First-principles data

an isolated pair of neutral Br and Sn atoms (lowest electronic state found, relative to the separate atoms) was studied in scalar-relativistic Hartree-Fock (remark: not checked against measurements), where its interaction energy at a separation of 1.3 Å equals 60.35 eV, its interaction energy at a separation of 1.4 Å equals 40.58 eV, its interaction energy at a separation of 1.5 Å equals 26.92 eV, its interaction energy at a separation of 1.6 Å equals 17.39 eV, its interaction energy at a separation of 1.8 Å equals 6.163 eV and its interaction energy at a separation of 2 Å equals 0.906 eV. the isolated neutral Ar–As diatomic system (lowest-energy electronic solution found, vs. two non-interacting atoms) was studied in scalar-relativistic r²SCAN (remark: not checked against measurements), where its interaction energy at a separation of 0.2 Å equals 11017.3 eV, its interaction energy at a separation of 0.25 Å equals 6745.2 eV, its interaction energy at a separation of 0.3 Å equals 4366.6 eV, its interaction energy at a separation of 0.35 Å equals 2983.2 eV, its interaction energy at a separation of 0.4 Å equals 2136.9 eV and its interaction energy at a separation of 0.45 Å equals 1575.9 eV. an isolated pair of neutral Sc and Br atoms (lowest electronic state found, relative to the separate atoms) was studied in scalar-relativistic CCSD(T) (remark: not checked against measurements), where its interaction energy at a separation of 1.3 Å equals 37.29 eV, its interaction energy at a separation of 1.4 Å equals 24.08 eV, its interaction energy at a separation of 1.5 Å equals 14.96 eV, its interaction energy at a separation of 1.6 Å equals 8.608 eV, its interaction energy at a separation of 1.8 Å equals 1.135 eV and its interaction energy at a separation of 2 Å equals -2.274 eV. Within scalar-relativistic ωB97M-V, the isolated neutral P–Ag diatomic system (lowest-energy electronic solution found, vs. two non-interacting atoms) (remark: not checked against measurements) is found to have an interaction energy at a separation of 1.2 Å of 40.84 eV, an interaction energy at a separation of 1.3 Å of 25.83 eV, an interaction energy at a separation of 1.4 Å of 16.18 eV, an interaction energy at a separation of 1.5 Å of 9.849 eV, an interaction energy at a separation of 1.6 Å of 5.641 eV and an interaction energy at a separation of 1.8 Å of 0.999 eV. the isolated neutral F–Bi diatomic system (lowest-energy electronic solution found, vs. two non-interacting atoms) was studied in scalar-relativistic MP2 (remark: not checked against measurements; lacks spin-orbit coupling, which matters here), where its interaction energy at a separation of 1.5 Å equals 3.305 eV, its interaction energy at a separation of 1.6 Å equals -0.154 eV and its interaction energy at a separation of 1.8 Å equals -3.291 eV. Within scalar-relativistic r²SCAN, an isolated pair of neutral Fe and Tc atoms (lowest electronic state found, relative to the separate atoms) (remark: not checked against measurements) is found to have an interaction energy at a separation of 0.25 Å of 11324.3 eV, an interaction energy at a separation of 0.3 Å of 7317.9 eV, an interaction energy at a separation of 0.35 Å of 4895.5 eV, an interaction energy at a separation of 0.4 Å of 3410.5 eV, an interaction energy at a separation of 0.45 Å of 2434.2 eV and an interaction energy at a separation of 0.5 Å of 1780.3 eV. the isolated neutral Cs–Pt diatomic system (lowest-energy electronic solution found, vs. two non-interacting atoms) was studied in scalar-relativistic CCSD(T) (remark: not checked against measurements), where its interaction energy at a separation of 0.45 Å equals 6291.0 eV, its interaction energy at a separation of 0.5 Å equals 4553.7 eV, its interaction energy at a separation of 0.6 Å equals 2546.5 eV, its interaction energy at a separation of 0.7 Å equals 1474.4 eV, its interaction energy at a separation of 1 Å equals 349.4 eV and its interaction energy at a separation of 1.1 Å equals 220.3 eV. Within scalar-relativistic PBE0, the isolated neutral Xe–La diatomic system (lowest-energy electronic solution found, vs. two non-interacting atoms) (remark: not checked against measurements) is found to have an interaction energy at a separation of 0.8 Å of 804.7 eV, an interaction energy at a separation of 0.9 Å of 520.7 eV, an interaction energy at a separation of 1 Å of 346.6 eV, an interaction energy at a separation of 1.1 Å of 240.0 eV, an interaction energy at a separation of 1.2 Å of 171.1 eV and an interaction energy at a separation of 1.3 Å of 123.7 eV. the isolated neutral Sn–Ir diatomic system (lowest-energy electronic solution found, vs. two non-interacting atoms) was studied in scalar-relativistic CCSD(T) (remark: not checked against measurements; lacks spin-orbit coupling, which matters here), where its interaction energy at a separation of 1.1 Å equals 196.3 eV, its interaction energy at a separation of 1.2 Å equals 126.7 eV, its interaction energy at a separation of 1.3 Å equals 81.79 eV, its interaction energy at a separation of 1.4 Å equals 51.69 eV, its interaction energy at a separation of 1.5 Å equals 31.99 eV and its interaction energy at a separation of 1.6 Å equals 19.13 eV. the isolated neutral K–Pd diatomic system (lowest-energy electronic solution found, vs. two non-interacting atoms) was studied in scalar-relativistic CCSD(T) (remark: not checked against measurements), where its interaction energy at a separation of 2.2 Å equals -0.572 eV. Within scalar-relativistic r²SCAN, the isolated neutral C–Ar diatomic system (lowest-energy electronic solution found, vs. two non-interacting atoms) (remark: not checked against measurements) is found to have an interaction energy at a separation of 1.4 Å of 3.896 eV, an interaction energy at a separation of 1.5 Å of 2.525 eV, an interaction energy at a separation of 1.6 Å of 1.645 eV, an interaction energy at a separation of 1.8 Å of 0.661 eV, an interaction energy at a separation of 2 Å of 0.208 eV and an interaction energy at a separation of 2.2 Å of 0.018 eV. an isolated pair of neutral Be and V atoms (lowest electronic state found, relative to the separate atoms) was studied in scalar-relativistic MP2 (remark: not checked against measurements), where its interaction energy at a separation of 1.4 Å equals 4.496 eV, its interaction energy at a separation of 1.5 Å equals 2.686 eV, its interaction energy at a separation of 1.6 Å equals 1.947 eV, its interaction energy at a separation of 1.8 Å equals 0.499 eV and its interaction energy at a separation of 2 Å equals -0.286 eV. Within scalar-relativistic ωB97M-V, the isolated neutral Be–W diatomic system (lowest-energy electronic solution found, vs. two non-interacting atoms) (remark: not checked against measurements; lacks spin-orbit coupling, which matters here) is found to have an interaction energy at a separation of 1.3 Å of 9.915 eV, an interaction energy at a separation of 1.4 Å of 6.501 eV, an interaction energy at a separation of 1.5 Å of 4.231 eV, an interaction energy at a separation of 1.6 Å of 2.718 eV, an interaction energy at a separation of 1.8 Å of 0.729 eV and an interaction energy at a separation of 2 Å of -0.590 eV. Within scalar-relativistic MP2, the isolated neutral Cr–Tl diatomic system (lowest-energy electronic solution found, vs. two non-interacting atoms) (remark: not checked against measurements; lacks spin-orbit coupling, which matters here) is found to have an interaction energy at a separation of 1 Å of 180.9 eV, an interaction energy at a separation of 1.1 Å of 119.5 eV, an interaction energy at a separation of 1.2 Å of 80.76 eV, an interaction energy at a separation of 1.3 Å of 54.46 eV, an interaction energy at a separation of 1.4 Å of 36.70 eV and an interaction energy at a separation of 1.6 Å of 16.68 eV. Within scalar-relativistic CCSD(T), the isolated neutral Na–La diatomic system (lowest-energy electronic solution found, vs. two non-interacting atoms) (remark: not checked against measurements) is found to have an interaction energy at a separation of 0.2 Å of 10785.6 eV, an interaction energy at a separation of 0.25 Å of 6647.6 eV, an interaction energy at a separation of 0.3 Å of 4416.4 eV, an interaction energy at a separation of 0.35 Å of 3050.3 eV, an interaction energy at a separation of 0.4 Å of 2145.6 eV and an interaction energy at a separation of 0.45 Å of 1548.8 eV. Within scalar-relativistic ωB97M-V, a single gas-phase pair of neutral Bi atoms (lowest-energy electronic solution found, vs. two non-interacting atoms) (remark: not checked against measurements) is found to have an interaction energy at a separation of 1 Å of 468.4 eV and an interaction energy at a separation of 1.1 Å of 299.9 eV. the isolated neutral Rb–Ba diatomic system (lowest-energy electronic solution found, vs. two non-interacting atoms) was studied in scalar-relativistic Hartree-Fock (remark: not checked against measurements), where its interaction energy at a separation of 0.35 Å equals 8071.6 eV, its interaction energy at a separation of 0.4 Å equals 5530.1 eV, its interaction energy at a separation of 0.45 Å equals 3948.0 eV, its interaction energy at a separation of 0.5 Å equals 2928.7 eV, its interaction energy at a separation of 0.6 Å equals 1712.3 eV and its interaction energy at a separation of 0.7 Å equals 1021.7 eV. an isolated pair of neutral Ca and Ir atoms (lowest electronic state found, relative to the separate atoms) was studied in scalar-relativistic Hartree-Fock (remark: not checked against measurements; lacks spin-orbit coupling, which matters here), where its interaction energy at a separation of 1 Å equals 144.4 eV, its interaction energy at a separation of 1.1 Å equals 90.72 eV, its interaction energy at a separation of 1.2 Å equals 57.43 eV, its interaction energy at a separation of 1.3 Å equals 36.28 eV, its interaction energy at a separation of 1.4 Å equals 22.84 eV and its interaction energy at a separation of 1.5 Å equals 14.47 eV. Within scalar-relativistic Hartree-Fock, an isolated pair of neutral He and Kr atoms (lowest electronic state found, relative to the separate atoms) (remark: the same calculation in r2SCAN missed its lab check on noble gases' repulsion below 80 eV) is found to have an interaction energy at a separation of 0.3 Å of 629.4 eV, an interaction energy at a separation of 0.35 Å of 452.2 eV, an interaction energy at a separation of 0.4 Å of 337.4 eV, an interaction energy at a separation of 0.45 Å of 256.4 eV, an interaction energy at a separation of 0.5 Å of 196.3 eV and an interaction energy at a separation of 0.6 Å of 117.7 eV. Within scalar-relativistic ωB97M-V, the isolated neutral Co–Hf diatomic system (lowest-energy electronic solution found, vs. two non-interacting atoms) (remark: not checked against measurements; lacks spin-orbit coupling, which matters here) is found to have an interaction energy at a separation of 1 Å of 123.2 eV, an interaction energy at a separation of 1.1 Å of 71.85 eV, an interaction energy at a separation of 1.2 Å of 41.35 eV, an interaction energy at a separation of 1.3 Å of 22.97 eV, an interaction energy at a separation of 1.4 Å of 12.12 eV and an interaction energy at a separation of 1.5 Å of 5.870 eV. the isolated neutral Cs–Ir diatomic system (lowest-energy electronic solution found, vs. two non-interacting atoms) was studied in scalar-relativistic PBE0 (remark: not checked against measurements; lacks spin-orbit coupling, which matters here), where its interaction energy at a separation of 2 Å equals 0.719 eV, its interaction energy at a separation of 2.2 Å equals -0.917 eV and its interaction energy at a separation of 2.4 Å equals -1.661 eV. an isolated pair of neutral Ne and In atoms (lowest electronic state found, relative to the separate atoms) was studied in scalar-relativistic Hartree-Fock (remark: not checked against measurements), where its interaction energy at a separation of 0.2 Å equals 9005.7 eV, its interaction energy at a separation of 0.25 Å equals 5540.3 eV, its interaction energy at a separation of 0.3 Å equals 3642.2 eV, its interaction energy at a separation of 0.35 Å equals 2537.2 eV, its interaction energy at a separation of 0.4 Å equals 1828.4 eV and its interaction energy at a separation of 0.45 Å equals 1328.9 eV. an isolated pair of neutral P and Cs atoms (lowest electronic state found, relative to the separate atoms) was studied in scalar-relativistic LDA (remark: not checked against measurements), where its interaction energy at a separation of 1.2 Å equals 74.60 eV, its interaction energy at a separation of 1.3 Å equals 50.28 eV, its interaction energy at a separation of 1.4 Å equals 33.31 eV, its interaction energy at a separation of 1.5 Å equals 21.68 eV, its interaction energy at a separation of 1.6 Å equals 13.83 eV and its interaction energy at a separation of 1.8 Å equals 5.111 eV. Within scalar-relativistic r²SCAN, the isolated neutral Ni–Rb diatomic system (lowest-energy electronic solution found, vs. two non-interacting atoms) (remark: not checked against measurements) is found to have an interaction energy at a separation of 1.2 Å of 39.93 eV, an interaction energy at a separation of 1.3 Å of 24.52 eV, an interaction energy at a separation of 1.4 Å of 14.77 eV, an interaction energy at a separation of 1.5 Å of 8.664 eV, an interaction energy at a separation of 1.6 Å of 4.903 eV and an interaction energy at a separation of 1.8 Å of 1.320 eV.